Calculated properties

PdAuZn$_5$ (P4/mmm, #123) | r²SCAN | shortest Zn–Zn bond length 2.57 Å | nearest-neighbour Pd–Zn distance 2.58 Å | nearest-neighbour Au–Zn distance 2.68 Å
W$_4$Fe$_3$ (P6/mmm, #191) | r²SCAN | elastic modulus c$_{11}$ 400 GPa | elastic modulus c$_{12}$ 259 GPa | elastic modulus c$_{13}$ 122 GPa | elastic modulus c$_{33}$ 500 GPa | elastic modulus c$_{44}$ 94.1 GPa
LaZr$_2$Cu (P4mm, #99) | r²SCAN | per-atom electron population of the occupied Cu(3d) states 9.6 | normalized first moment of the occupied Cu 3d projected density of states about E$_F$ -3.41 eV
Ca2AuN (Cmcm) | r²SCAN (remark: metallic, and in good metals electrons carry most of the heat) | bulk modulus divided by modulus of rigidity 1.94 | v$_l$ 4.23 km/s | shear wave velocity 2.34 km/s | v$_m$ 2.61 km/s | Debye characteristic temperature 288 K | minimum lattice contribution to the thermal conductivity 0.68 W m⁻¹ K⁻¹
RbCaTaS$_4$ (P2$_1$/m, #11) | r²SCAN+rVV10 shifted to the HSE06 gap | RI at 589 nm (close to the ab-plane normal) 2.23 | real part of the refractive index for E ∥ b at 589 nm 2.27 | RI at 589 nm (vibration direction 7° from a) 2.32
KLi$_4$NbO$_5$ (P-1, #2) | r²SCAN | B$_0$ 76 GPa
Ca$_8$Au$_2$Al (C2/m, #12) | r²SCAN | unscreened free-carrier plasma energy ħω_p 2.31 eV | minimum principal-axis bare plasma energy ħω_p,min 2.16 eV | position of the lowest plasmon resonance 10.24 eV | −Re(ε)/Im(ε) at a wavelength of 633 nm 0.85 | α$_s$ (opaque sample) 34 % | visible light transmission (VLT) through a 10 nm film 43 %
TaCr$_3$Ga$_2$C$_2$ (P3m1, #156) | r²SCAN | N_5d(E$_F$) of Ta in states/(eV·Ta atom) 0.46 | N_3d(E$_F$) of Cr in states/(eV·Cr atom) 0.33 | N_4s(E$_F$) of Ga in states/(eV·Ga atom) 0.013 | N_4p(E$_F$) of Ga in states/(eV·Ga atom) 0.13 | N_2p(E$_F$) of C in states/(eV·C atom) 0.068